[r2SCAN] InNi3La2Ge4 [P-4m2, no. 115]: unscreened free-carrier plasma energy ħω_p = 3.97 eV, minimum principal-axis bare plasma energy ħω_p,min = 2.37 eV, lowest-energy plasmon = 14.79 eV, absorptance averaged over the solar spectrum in the opaque limit = 47 %, daylight transmittance of a 10 nm film = 26 %, width of the energy range where the principal components of Re ε differ in sign = 0.00 eV
[r2SCAN] Mo5Ti [Cmmm, no. 65]: product of resistivity and electron mean free path along the least favourable axis = 7.94 ×10⁻¹⁶ Ω m²
[r2SCAN] Pr2TiO5 [Pnma]: electron effective mass = 2.80 mₑ
[HSE06] C12H18Au2CuN6 [P21, no. 4]: calculated E_gap = 3.25 eV
[r2SCAN] Au13Si2 [P-1, no. 2]: number of electrons in occupied 5d states per Au atom = 9.7, band center ε_5d − E_F of occupied Au states = -4.51 eV, number of electrons in occupied 3p states per Si atom = 3.0, band center ε_3p − E_F of occupied Si states = -4.70 eV
[r2SCAN+U+rVV10] Mo2Rb3Cl9 [P63/mmc, no. 194]: average Bader volume per Rb atom = 27.8 Å³, average Bader volume per Mo atom = 13.7 Å³, average Bader volume per Cl atom = 30.0 Å³
[r2SCAN] RhVNb6 [Pm-3, no. 200]: principal component of the electric field gradient at the niobium site = 12.6 ×10²¹ V/m², EFG asymmetry parameter η at the Nb site = 0.02, Nb NQCC (absolute value) = 97.5 MHz, highest Nb NQR frequency = 16.2 MHz, principal component of the electric field gradient at the vanadium site = 0.00 ×10²¹ V/m², principal component of the electric field gradient at the rhodium site = 0.00 ×10²¹ V/m²
[r2SCAN+U shifted to the HSE06 gap] MoBaAsO6 [P312, no. 149]: refractive index extrapolated to infinite wavelength = 2.05, electronic dielectric constant = 4.21, n at 589 nm = 2.15, long-wavelength Δn = 0.119, 589 nm birefringence = 0.170, lowest photon energy with direct absorption coefficient α_dir ≥ 1 μm⁻¹ = 2.41 eV
[r2SCAN+rVV10] SnAg2SrSe2S2 [C2, no. 5]: dE_g/dP = -49.5 meV/GPa, calculated band gap volume deformation potential = 1.97 eV, calculated logarithmic volume derivative of the minimum direct bandgap = 1.67 eV, K = 39.8 GPa
[r2SCAN+rVV10 shifted to the HSE06 gap] Tb2GeBr2 [P-3m1]: refractive index extrapolated to infinite wavelength = 3.48, electronic dielectric constant = 12.1, n at 589 nm = 2.32, long-wavelength Δn = 1.108, 589 nm birefringence = 1.068, lowest photon energy with direct absorption coefficient α_dir ≥ 1 μm⁻¹ = 0.84 eV
[r2SCAN] Ag2Mg3Ca [P63/mmc, no. 194]: reflectance at a wavelength of 450 nm = 78 %, reflectance at a wavelength of 550 nm = 74 %, reflectance at a wavelength of 633 nm = 76 %, reflectance at a wavelength of 650 nm = 76 %
[r2SCAN] IrRhTa [P63/mmc, no. 194]: unscreened free-carrier plasma energy ħω_p = 3.90 eV, minimum principal-axis bare plasma energy ħω_p,min = 3.17 eV, lowest-energy plasmon = 10.70 eV, absorptance averaged over the solar spectrum in the opaque limit = 45 %, daylight transmittance of a 10 nm film = 13 %, width of the energy range where the principal components of Re ε differ in sign = 0.00 eV